Within r2SCAN ΔSCF on r2SCAN+rVV10 geometries, a surface Ga atom (bonded to 3 N, and to N of the adsorbate; level with the adsorbate-free surface's top heavy atom; Ga-N 1.92 to 1.96 Å, Ga-adsorbate N 1.96 Å) beside intact adsorbed Ti(NMe2)4 on bare GaN(101̄0) surface (adsorbed at an areal density of 1.01/nm²) (remark: its lab check passed, but had no case like this; partly dissociated, with a bond stretched by over 18%; its calibration, in a metal, may not carry over) is found to have a Ga 2p3/2 BE (vs. E_vac of the adsorbate-free surface, one-point calibration to experiment) of 1121.96 eV.